alpha-Al2O3 (R-3c) by DFT (r2SCAN) => bulk modulus B0 256 GPa [expt.: bulk modulus 257 GPa (corundum, 298 K, isothermal, K' fixed at 4)]
Ba4F6O (P42/nmc) by DFT (r2SCAN) => bulk modulus B0 57 GPa
BCu2InS4 (I-4) by r2SCAN+rVV10 => bulk modulus B0 96 GPa
YCBr (C2/m) by r2SCAN+rVV10 => bulk modulus B0 34 GPa
LiGa3As2Se2 (P-4m2) by r2SCAN+rVV10 => bulk modulus B0 55 GPa
YRuIn5 (P4/mmm) by DFT (r2SCAN) => bulk modulus B0 80 GPa
MgSb2Sn (I-42d) by r2SCAN+rVV10 => bulk modulus B0 42 GPa
Bi2S5Sr2 (P-3m1) by DFT (r2SCAN) => bulk modulus B0 28 GPa
GaOTi3 (Cmcm) by DFT (r2SCAN) => bulk modulus B0 166 GPa
YCu4Ag (F-43m) by DFT (r2SCAN) => bulk modulus B0 119 GPa
Nb2Sn (I4/mmm) by DFT (r2SCAN) => bulk modulus B0 162 GPa
HgRuTi4 (P4/mmm) by DFT (r2SCAN) => bulk modulus B0 134 GPa
Ga8Pd16PoZr7 (Fm-3m) by DFT (PBEsol) => bulk modulus B0 155 GPa
NNb3Si (Cmcm) by DFT (r2SCAN) => bulk modulus B0 240 GPa
Y2InS (P63/mmc) by DFT (r2SCAN) => bulk modulus B0 72 GPa
Ni8O32Rh15Ti (Cm) by r2SCAN+U => bulk modulus B0 187 GPa